First-principles data

NaLi5O3 in P4/nmm / DFT (r2SCAN) / mass density 2.27 g/cm3 / cohesive energy per atom 3.81 eV/atom
TlScSiSeS3 in P21, No. 4 / DFT (r2SCAN) / mass density 4.48 g/cm3 / energy relative to competing phases 24 meV/atom / cohesive energy per atom 4.36 eV/atom
GaHf2AsSeS in P-4m2, No. 115 / DFT (r2SCAN) / mass density 9.38 g/cm3 / cohesive energy per atom 5.19 eV/atom / DOS at EF 0.12 per eV per atom
La3B3N in P-1 / DFT-PBEsol / mass density 5.96 g/cm3 / energy relative to competing phases 77 meV/atom / DOS at EF 0.52 per eV per atom
Zn2H2O in I-4m2, No. 119 / DFT (r2SCAN) / mass density 4.38 g/cm3 / energy relative to competing phases 102 meV/atom / cohesive energy per atom 2.64 eV/atom
Sr5O4 in R-3m / r2SCAN+rVV10 / mass density 4.62 g/cm3 / energy relative to competing phases 77 meV/atom / cohesive energy per atom 4.97 eV/atom / DOS at EF 0.26 per eV per atom
NbMnSb in P4/nmm / DFT (r2SCAN) / mass density 7.52 g/cm3 / cohesive energy per atom 4.32 eV/atom / DOS at EF 0.335 per eV per atom
Ni31MnO32 in P2/m / r2SCAN+U / mass density 6.73 g/cm3 / energy relative to competing phases 2 meV/atom
RaZrO3 in Pm-3m, No. 221 / r2SCAN+rVV10 / mass density 8.00 g/cm3 / energy relative to competing phases -57 meV/atom / cohesive energy per atom 6.84 eV/atom
K3Cr2V2F13 in I4/mmm, No. 139 / DFT (r2SCAN) / mass density 3.69 g/cm3 / energy relative to competing phases 91 meV/atom / cohesive energy per atom 4.56 eV/atom / DOS at EF 0.13 per eV per atom
WTeSe in C2/m, No. 12 / rev-vdW-DF2 / mass density 9.09 g/cm3 / energy relative to competing phases 16 meV/atom / DOS at EF 0.25 per eV per atom
Sr2ThGe4O12 in P4/nbm, No. 125 / DFT (r2SCAN) / mass density 5.22 g/cm3 / energy relative to competing phases 17 meV/atom / cohesive energy per atom 5.66 eV/atom
PdCu2Be6 in I4/mmm / r2SCAN+rVV10 / mass density 5.64 g/cm3 / energy relative to competing phases 88 meV/atom / cohesive energy per atom 4.16 eV/atom / DOS at EF 0.23 per eV per atom
In2GaN3 in P61, No. 169 / DFT (r2SCAN) / mass density 6.73 g/cm3 / energy relative to competing phases 27 meV/atom / cohesive energy per atom 3.92 eV/atom
BaInSe in P4/nmm, No. 129 / r2SCAN+rVV10 / mass density 5.45 g/cm3 / energy relative to competing phases 109 meV/atom / cohesive energy per atom 4.01 eV/atom / DOS at EF 0.08 per eV per atom
CsZr2Ti4GaSi9Te2 in P-4m2, No. 115 / r2SCAN+rVV10 / mass density 5.26 g/cm3 / energy relative to competing phases 47 meV/atom / cohesive energy per atom 5.12 eV/atom / DOS at EF 0.20 per eV per atom
CuHg2BS4 in I-4, No. 82 / DFT (r2SCAN) / mass density 6.53 g/cm3 / energy relative to competing phases 35 meV/atom / cohesive energy per atom 3.15 eV/atom
Ba2N (dibarium nitride) in R-3m, No. 166 / optB86b-vdW / mass density 4.74 g/cm3 / energy relative to competing phases -17 meV/atom / DOS at EF 0.77 per eV per atom
AlTiSbO6 in P42nm, No. 102 / DFT (r2SCAN) / mass density 5.25 g/cm3 / energy relative to competing phases 11 meV/atom / cohesive energy per atom 5.74 eV/atom
Rh2TiIn in I4/mmm, No. 139 / DFT (r2SCAN) / mass density 9.89 g/cm3 / energy relative to competing phases -45 meV/atom / cohesive energy per atom 5.26 eV/atom / DOS at EF 0.31 per eV per atom
Sc18GeTe28 in R3 / r2SCAN+rVV10 / mass density 5.23 g/cm3 / energy relative to competing phases 52 meV/atom / cohesive energy per atom 4.52 eV/atom
Mn2SbAs in P-6m2 / DFT (r2SCAN) / mass density 6.49 g/cm3 / energy relative to competing phases 38 meV/atom / cohesive energy per atom 3.27 eV/atom / DOS at EF 0.42 per eV per atom
LiZnIn7Te8 in R3m, No. 160 / r2SCAN+rVV10 / mass density 5.53 g/cm3 / energy relative to competing phases 22 meV/atom / cohesive energy per atom 2.94 eV/atom
AlSi3AsSe6 in R3m / r2SCAN+rVV10 / mass density 3.67 g/cm3 / energy relative to competing phases 84 meV/atom / cohesive energy per atom 3.88 eV/atom
Sr2CaNiCu2 in Cmcm, No. 63 / DFT (r2SCAN) / mass density 4.28 g/cm3 / energy relative to competing phases 58 meV/atom / cohesive energy per atom 3.05 eV/atom / DOS at EF 0.44 per eV per atom
Y2CrO6 in C2/c, No. 15 / DFT (r2SCAN) / mass density 4.90 g/cm3 / energy relative to competing phases -6 meV/atom / cohesive energy per atom 6.20 eV/atom
NaMgHf2B6 in P-3m1 / DFT (r2SCAN) / mass density 6.65 g/cm3 / cohesive energy per atom 5.89 eV/atom / DOS at EF 0.135 per eV per atom
SnS (stannous sulfide) in P63mc, No. 186 / r2SCAN+rVV10 / mass density 4.58 g/cm3 / energy relative to competing phases 116 meV/atom / cohesive energy per atom 3.68 eV/atom; vs measured: SnS (Pnma): density = 5.27 g/cm³, cohesive energy = 682 kJ/mol (heats of formation)
Nd2O2(CO3) in Cmcm / DFT (r2SCAN) / mass density 5.81 g/cm3 / energy relative to competing phases -54 meV/atom; vs measured: Nd2O2(CO3) (P63/mmc): density = 5890 kg/m³
VZn in Cmme, No. 67 / DFT (r2SCAN) / mass density 7.16 g/cm3 / energy relative to competing phases 22 meV/atom / cohesive energy per atom 3.14 eV/atom / DOS at EF 0.49 per eV per atom
Mn5AlB6 in P21/m / DFT (r2SCAN) / mass density 6.00 g/cm3 / energy relative to competing phases 51 meV/atom / cohesive energy per atom 5.10 eV/atom / DOS at EF 0.34 per eV per atom
Ba3SrSc2Nb2O11 in P4/mmm, No. 123 / DFT (r2SCAN) / mass density 5.83 g/cm3 / cohesive energy per atom 6.43 eV/atom / DOS at EF 0.124 per eV per atom